{"compound": "PdSiSe3", "space_group": "C2/m", "method": "r²SCAN+rVV10", "gravimetric heat capacity at constant volume (298 K) [J/g·K]": 0.305}
{"compound": "RbBiS2", "space_group": "R-3m", "method": "r²SCAN+rVV10", "gravimetric heat capacity at constant volume (298 K) [J/g·K]": 0.267}
{"compound": "Y5Mo2O12", "space_group": "Pmn21", "method": "r²SCAN+U", "gravimetric heat capacity at constant volume (298 K) [J/g·K]": 0.447}
{"compound": "Na3Sr3GaP4", "space_group": "P63mc", "method": "r²SCAN+rVV10", "gravimetric heat capacity at constant volume (298 K) [J/g·K]": 0.491}
{"compound": "Ca5Ge3O11", "space_group": "P-1", "method": "r2SCAN", "gravimetric heat capacity at constant volume (298 K) [J/g·K]": 0.612}
{"compound": "LiH3As2O7", "space_group": "C2/m", "method": "r2SCAN", "gravimetric heat capacity at constant volume (298 K) [J/g·K]": 0.702}
{"compound": "KAg2FeV2O8", "space_group": "P-3", "method": "r²SCAN+U", "gravimetric heat capacity at constant volume (298 K) [J/g·K]": 0.509}
{"compound": "BaLa2O4", "space_group": "Fd-3m", "method": "r2SCAN", "gravimetric heat capacity at constant volume (298 K) [J/g·K]": 0.322}
{"compound": "CuPS3", "space_group": "P42/mnm", "method": "r2SCAN", "gravimetric heat capacity at constant volume (298 K) [J/g·K]": 0.560}
{"compound": "teepleite (Na2[B(OH)4]Cl)", "method": "r2SCAN", "gravimetric heat capacity at constant volume (298 K) [J/g·K]": 1.09}
{"compound": "C3H5N9", "space_group": "P-1", "method": "r²SCAN+rVV10", "gravimetric heat capacity at constant volume (298 K) [J/g·K]": 0.961}
{"compound": "α-manganese telluride", "space_group": "P63/mmc", "method": "r²SCAN+rVV10", "gravimetric heat capacity at constant volume (298 K) [J/g·K]": 0.266}
{"compound": "Cu(HSeO3)2 (copper(II) hydrogen selenite)", "space_group": "P21/c", "method": "r²SCAN+rVV10", "gravimetric heat capacity at constant volume (298 K) [J/g·K]": 0.561}
{"compound": "KPrS2", "space_group": "R-3m", "method": "r²SCAN+rVV10", "gravimetric heat capacity at constant volume (298 K) [J/g·K]": 0.385}
{"compound": "LaC6N9 (lanthanum dicyanamide)", "space_group": "Cmcm", "method": "r2SCAN", "gravimetric heat capacity at constant volume (298 K) [J/g·K]": 0.745}
{"compound": "Mg31NiO32", "space_group": "Pm-3m", "method": "r²SCAN+U", "gravimetric heat capacity at constant volume (298 K) [J/g·K]": 0.886}
{"compound": "CsLi2BS3", "space_group": "Pnma", "method": "r2SCAN", "gravimetric heat capacity at constant volume (298 K) [J/g·K]": 0.564}
{"compound": "BaGdCuSe3", "space_group": "Cmcm", "method": "r²SCAN+rVV10", "gravimetric heat capacity at constant volume (298 K) [J/g·K]": 0.244}
{"compound": "Cu2MgO4", "space_group": "I41/a", "method": "r2SCAN", "gravimetric heat capacity at constant volume (298 K) [J/g·K]": 0.599}
{"compound": "C14H14MnN2O5S2", "space_group": "C2/c", "method": "r²SCAN+rVV10", "gravimetric heat capacity at constant volume (298 K) [J/g·K]": 0.960}
{"compound": "Mg5CdO6", "space_group": "C2/m", "method": "r2SCAN", "gravimetric heat capacity at constant volume (298 K) [J/g·K]": 0.702}
{"compound": "Li4Ca2MgSi2N6", "space_group": "C2/m", "method": "r2SCAN", "gravimetric heat capacity at constant volume (298 K) [J/g·K]": 0.943}
{"compound": "Rb2ZnGeSe4", "space_group": "I-42m", "method": "r²SCAN+rVV10", "gravimetric heat capacity at constant volume (298 K) [J/g·K]": 0.306}
{"compound": "SrCaVF6", "space_group": "P-31c", "method": "r²SCAN+U", "gravimetric heat capacity at constant volume (298 K) [J/g·K]": 0.671}
{"compound": "SrEr2O4", "space_group": "Pnma", "method": "r2SCAN", "gravimetric heat capacity at constant volume (298 K) [J/g·K]": 0.300}
{"compound": "RuAsTe", "space_group": "P21/c", "method": "r2SCAN", "gravimetric heat capacity at constant volume (298 K) [J/g·K]": 0.230}
{"compound": "HfTiO4 (hafnium titanate)", "space_group": "P-1", "method": "r2SCAN", "gravimetric heat capacity at constant volume (298 K) [J/g·K]": 0.381}
{"compound": "Na5PaS5", "space_group": "C2/m", "method": "r2SCAN", "gravimetric heat capacity at constant volume (298 K) [J/g·K]": 0.506}
{"compound": "TeS", "space_group": "P1", "method": "r²SCAN+rVV10", "gravimetric heat capacity at constant volume (298 K) [J/g·K]": 0.293}
{"compound": "LaGa3(BO3)4", "space_group": "R32", "method": "r2SCAN", "gravimetric heat capacity at constant volume (298 K) [J/g·K]": 0.536}
{"compound": "grossite calcium dialuminate", "method": "r2SCAN", "gravimetric heat capacity at constant volume (298 K) [J/g·K]": 0.768}
{"compound": "ZnP2S6", "space_group": "C2/c", "method": "r2SCAN", "gravimetric heat capacity at constant volume (298 K) [J/g·K]": 0.594}